PBEsol0 run on rhombohedral NaIn4I5 (R-3m, no. 166) finished: atomic volume = 39.0 Å³/atom
OFR2 run on orthorhombic BaIr (Pnma, no. 62) finished: atomic volume = 29.7 Å³/atom
r2SCAN meta-GGA run on Ba2BiPO2Te3 (Cm) finished: atomic volume = 29.2 Å³/atom
MACE-MPA-0 (machine-learned potential) run on orthorhombic IrSbTe (Pmn21, no. 31) finished: atomic volume = 23.5 Å³/atom